VTcN₄H₄ (Pbcm, no. 57)
functional: an optimally tuned hybrid (PBE-based)
tuned short-range Fock exchange fraction α: 7.8 %
quadratic spread of the Wannier function used to tune the functional: 3.67 Å²

ScAl₁₄N₁₅ (Cmc2₁, no. 36)
functional: r2SCAN
mass per unit volume: 3.30 g cm⁻³
energy above the convex hull of competing phases: 30 meV atom⁻¹
crystal binding energy relative to isolated atoms: 5.84 eV per atom

Ho₇FeNi₈Sb₈ (F-43m, no. 216)
functional: r2SCAN
bulk elastic modulus: 102 GPa

(100)-oriented LiVN₂ surface (I-42d, no. 122)
functional: r2SCAN
ionization potential (IP): 3.90 eV

(130)-oriented Pb₄La₄Ti₇O₂₄ surface (Cmce, no. 64)
functional: r2SCAN
E_surf: 1.69 J m⁻²

CsZnAlAs₂ (I-4m2, no. 119), temperature: 300
functional: Boltzmann equation in r²SCAN
mean κ_lat at room temperature obtained by solving the phonon Boltzmann equation with r2SCAN force constants: 3.04 W/mK
lattice thermal conductivity along the least conductive direction at room temperature (BTE, r2SCAN): 1.31 W/mK
ratio of κ_L in the most conductive direction to that in the least conductive at room temperature (Boltzmann transport, r²SCAN): 2.98
mode-averaged phonon linewidth normalized by frequency at room temperature with the r2SCAN meta-GGA: 1.7 %
wave-like tunneling fraction of the lattice thermal conductivity at room temperature from the Boltzmann transport equation with r2SCAN: 2.60 %

Sr₂AgO₃ (Immm, no. 71)
functional: r2SCAN
net spin moment: 0.00 μB per atom

LaAsO (C2/m)
functional: r²SCAN, with independent particles
film k at 193 nm: 1.63
refractive index n of the film at 193 nm: 1.97
absorber thickness for OD = 3 at λ = 193 nm: 65 nm

MnNi₈ (I4/mmm, no. 139)
functional: r2SCAN
formation energy: -0.08 eV per atom

CsIr₂As₂ (I4/mmm, no. 139)
functional: r2SCAN
shear modulus of elasticity: 41 GPa
Young's modulus of elasticity: 99 GPa

BiHfTi2O8 (P-42m)
functional: HSE06
calculated lowest direct bandgap: 1.41 eV

BeGeSe3 (Cc)
functional: r2SCAN
shear modulus of elasticity: 27 GPa
Young's modulus of elasticity: 67 GPa

LiScS2 (P3m1)
functional: r²SCAN+rVV10
volume per atom: 19.3 Å^3/atom

ullmannite-type BiIrTe
functional: r²SCAN+rVV10
volume per atom: 23.3 Å^3/atom

ZnSc₂O₄ spinel
functional: r2SCAN
mass per unit volume: 4.38 g cm⁻³
energy above the convex hull of competing phases: 41 meV atom⁻¹
crystal binding energy relative to isolated atoms: 6.17 eV per atom

PaCoPb (F-43m, no. 216), temperature: 900, bands: hse06, carriers: holes, doping: 19
functional: strained cells' levels (r²SCAN, without spin-orbit coupling)
hole deformation potential: 0.6 eV

CaVO2 (R-3m)
functional: r²SCAN+U
volume per atom: 11.6 Å^3/atom

Rh₄Pd₆CdSi₅ (Pm, no. 6)
functional: PBEsol
shear modulus of elasticity: 46 GPa
Young's modulus of elasticity: 127 GPa

ZnBeSiO₄ (I-4, no. 82), temperature: 300
functional: Boltzmann equation in PET-MAD, on a structure that the potential relaxed and DFT didn't
fractional contribution of the wave-like channel to κ_ph at room temperature from the BTE using a machine-learning potential (MLP): 0.70 %
relative contribution of four-phonon processes to the scattering of heat-carrying modes at room temperature, from the Boltzmann transport equation with a machine-learned potential: 4.3 %
MLIP-BTE mean free path Λ_50 at 50% thermal conductivity accumulation at room temperature: 106.7 nm
a-axis lattice thermal conductivity at room temperature (BTE, machine-learned potential): 18.29 W/mK
lattice thermal conductivity along the b axis at room temperature from the Boltzmann transport equation with a machine-learning potential: 18.29 W/mK
lattice thermal conductivity along the c axis at room temperature (BTE, MLIP): 21.77 W/mK

WSi₂ (Cccm, no. 66)
functional: r²SCAN's bands fitted to HSE06's (with spin-orbit coupling)
band gap E_g used in the calculation (HSE06 including spin–orbit interaction, overlap counted as negative): -0.25 eV

NaAcO2 (P21/c)
functional: HSE06
calculated band gap: 4.71 eV

NaTaSe2 (P63/mmc), temperature: 300
functional: self-consistent phonons (a learned potential corrected by r²SCAN+rVV10, on DFT's structure as the potential relaxed it when warm)
lowest static phonon frequency in the supercell at room temperature (SCPH, r2SCAN-corrected potential): 24 cm-1
SCPH static frequency of the lowest cell-doubling phonon at room temperature with an r2SCAN-corrected MLIP: 24 cm-1
static frequency of the lowest Γ-point optical phonon at room temperature from SCPH with an r2SCAN-corrected potential: 35 cm-1
anharmonicity measure σ at room temperature from SCPH with an r2SCAN+rVV10-corrected potential: 0.16
SCPH volume V at room temperature with an interatomic potential corrected to the r2SCAN level: 20.12 Å^3/atom
SCPH phonon free energy at room temperature using a machine-learned potential corrected to r2SCAN: -16.4 meV atom⁻¹

In₂Ga₃O₆N (R3m, no. 160), temperature: 300
functional: Boltzmann equation in PBEsol
directionally averaged lattice thermal conductivity κ_l at room temperature from the phonon BTE with PBEsol force constants: 18.80 W/mK
lowest directional κ_L at room temperature from the PBEsol phonon Boltzmann transport equation: 13.39 W/mK
lattice thermal conductivity anisotropy κ_max/κ_min at room temperature (PBEsol, BTE): 1.61
mean frequency-normalised phonon broadening at room temperature from Boltzmann transport with the PBEsol functional: 1.44 %
coherence fraction κ_C/κ_L at room temperature (PBEsol, BTE): 1.54 %

Li₈Ag₄BiSb₃ (P-43m, no. 215)
functional: r²SCAN+rVV10 with the gap of HSE06, with independent particles
film k at 365 nm: 2.54
refractive index n of the film at 365 nm: 4.18